First-principles data

## Cd1 Mg1 Te2 in P-4m2, #115
GGA-PBE results
directionally averaged hole effective mass (harmonic mean): 0.289 m0

## CaMg2P2 in P-3m1
DFT-LDA results
directionally averaged hole effective mass (harmonic mean): 0.324 m0

## B1 In1 N2 in P-4m2, #115
WC results
directionally averaged hole effective mass (harmonic mean): 0.300 m0

## alpha-LiFeO2-type LiInO2, +2% biaxial strain in the (001) plane, other dimensions held
PBE+D3 results
remark: doubtful
directionally averaged hole effective mass (harmonic mean): 1.642 m0

## Li2 O2 Pd1 in Immm, #71
GGA-PBE results
remark: doubtful
directionally averaged hole effective mass (harmonic mean): 2.372 m0

## α-BeSO4
GGA-PBEsol results
remark: doubtful
directionally averaged hole effective mass (harmonic mean): 4.727 m0

## Si5 Sn1 in I-4m2, #119
LAK results
directionally averaged hole effective mass (harmonic mean): 0.206 m0

## Al3 P1 Sb2 in I-4m2, #119, +2.25% shear strain between [001] and [100]
revPBE+D3(BJ) results
directionally averaged hole effective mass (harmonic mean): 0.219 m0

## w-AlN
TPSS results
directionally averaged hole effective mass (harmonic mean): 0.645 m0

## MgZnSe2 in P3m1
GGA-PBEsol results
directionally averaged hole effective mass (harmonic mean): 0.334 m0
VRH shear modulus G: 18.98 GPa
Young's modulus (Voigt–Reuss–Hill average): 51.08 GPa
elastic constant C11: 82.34 GPa
elastic constant C12: 43.81 GPa

## zinc blende ZnTe, -3.6% biaxial strain in the (001) plane, other dimensions held
revPBE+D3(BJ) results
directionally averaged hole effective mass (harmonic mean): 0.211 m0
total energy per atom referenced to zero strain: 27.51 meV per atom
average in-plane stress (tensile positive): -4.818 GPa
experiment: unstrained ZnTe (F-43m): hole mass = 0.6 m_e (300 K)

## C2 Ca1 Cd1 O6 in R-3, #148, on the lattice of CaMgC2O6
GGA-PBEsol results
directionally averaged hole effective mass (harmonic mean): 1.671 m0